Computed values

## NbMnNiPt (Pmmm)
r²SCAN results
Nb–Mn nearest-neighbor distance: 2.67 Å
Ni–Pt nearest-neighbor distance: 2.67 Å

## Ba1 Cl1 S1 Tl1 (#160)
r²SCAN+rVV10 results
in-plane (ab) hole effective mass: 2.0 mₑ
mh* along c: 1.3 mₑ

## Rh2 Sr1 Zn1 (#166)
r²SCAN results
average partial charge on strontium by Bader partitioning: 1.39 e
average partial charge on rhodium by Bader partitioning: -0.75 e
average partial charge on zinc by Bader partitioning: 0.12 e

## B2 La1 Ni1 Ru1 (#119)
r²SCAN results
real part ε1 of the complex permittivity for 633 nm light: 8.8
imaginary part of the dielectric constant at a wavelength of 633 nm: 22